Q: What does r2SCAN give for interstitial O in amorphous InGaZnO4 (cooled at 3 K/ps) (at a site where it rests at charge 0 as a peroxide ion, with O bonded to Ga at 1.89 Å, Zn at 2.01 Å, Ga at 2.27 Å, and O bonded to Ga at 1.96 Å, Zn at 2.26 Å) (remark: a learned potential made the glass; not checked against measurements, and a related check on crystals missed; a single hole may be bound too weakly; one site in one model)?
A: The Ec − ε(0/-) is 0.93 eV, the Ec − ε(-/2-) is 0.63 eV, the ε(0/-) − Ev is 0.54 eV and the ε(-/2-) − Ev is 0.84 eV.